Computed values

* NiS₂O₆F₂ (P3̄): r²SCAN+U+rVV10 magnetisation 0.17 T
* NiGeIrO₆ (P3̄1c): r²SCAN+U magnetic moment 0.00 μB/atom